DFT results

formula  symmetry  case  functional  remark  result
CdBr$_2$  -  two-dimensional (2D) nanosheet, two monolayers in the same orientation, bromine above bromine  HSE06  -  calculated smallest direct gap 4.327 eV
RhNiCu  No. 44  -  PBE  -  net magnetic moment 0.45 μB/atom
Li$_2$SrTaNbO$_7$  No. 107  1/1 superlattice  MS2  doubtful: it includes the strain energy of another functional's geometry  formation energy -2.77 eV/atom
BaCaZrNbO6  Cm  1 + 1 superlattice  LDA  doubtful  density of states within about 0.4 eV of the Fermi level 0.207 states/eV per atom
Mn$_2$Cu$_2$Cd$_2$AlIn  No. 99  1/1 superlattice  PBEsol  -  density of states within about 0.4 eV of the Fermi level 0.507 states/eV per atom; spin polarisation near the Fermi level -23.53 %; largest spin moment on one atom 3.186 μB
PdCuInBi  P3m1  -  r2SCAN  -  density 9.967 g/cm³; mean distance to the nearest neighbour 2.692 Å; lattice constant a 4.196 Å; lattice constant c 5.395 Å; mean distance from In to its 6 nearest neighbours 2.756 Å
PtSSe  -  two-dimensional (2D) nanosheet, two monolayers in the same orientation, sulfur above platinum  HSE06  -  calculated smallest direct gap 1.768 eV
Ga$_2$SeS  -  two-dimensional (2D) nanosheet, two monolayers in the same orientation, sulfur above gallium  HSE06@PBE  doubtful  electron affinity 3.42 eV
InGaSe2  -  sheet, two layers, turned 180°, Se over In  r2SCAN+D3(BJ)  doubtful  electron affinity 4.64 eV
LaYCF  No. 160  1/1 superlattice  PET-MAD-S 1.6 (machine-learned potential)  -  shear modulus (Hill average) 50.86 GPa; Young's modulus (Hill average) 124.0 GPa; highest zone-centre vibration of the computed cell 424.3 cm⁻¹
Ni$_6$FePt  No. 166  2/2 superlattice  PET-OMat-S (machine-learned potential)  -  shear modulus (Hill average) 89.74 GPa; Young's modulus (Hill average) 233.2 GPa
Fe2MnNiB4  Pm  1 + 1 superlattice  PBE  doubtful: it includes the strain energy of another functional's geometry  formation energy -0.36 eV/atom
Co2Ni2CuPd  P3m1  1 + 1 superlattice  PBE  -  volume 12.0 Å³/atom
Nb$_2$PSbS$_2$  No. 8  -  PBE  -  calculated band gap 0.00 eV
monoclinic ordered SnTe<sub>0.25</sub>Se<sub>0.25</sub>S<sub>1.5</sub>  C2  1/1 SL  r2SCAN  -  formation energy -0.38 eV/atom
MgCdHg$_2$Te$_4$  No. 7  2/2 superlattice  PBEsol  -  volume 34.3 Å³/atom
CoNiAg2Cu4  P4/mmm  1 + 1 superlattice  SevenNet-0 (machine-learned potential)  not the ground state  bulk modulus 125 GPa
GeSSe  -  two-dimensional (2D) nanosheet, two monolayers stacked with a 180° twist, selenium above selenium  r2SCAN+D3(BJ)  -  binding energy of the two layers 0.296 J/m²
BiSbSe$_3$  No. 9  -  PBE  -  volume 30.5 Å³/atom
HfTiPdZn  No. 123  2/2 superlattice  PBEsol  -  volume 16.3 Å³/atom
2H-CuInO2  P63/mmc  -  GW (G0W0@PBEsol)  -  calculated band gap 1.26 eV
V$_4$C$_2$AsP  No. 187  1/1 superlattice  PET-OMAD-S (machine-learned potential)  -  elastic Debye temperature 683.6 K
PdPtNi$_2$Ge$_4$  No. 6  1/1 superlattice  PET-OMat-S (machine-learned potential)  -  elastic Debye temperature 307.2 K
Ta$_2$Ti$_2$Si$_3$Ge  No. 25  2/2 superlattice  PBE  -  density of states within about 0.4 eV of the Fermi level 0.497 states/eV per atom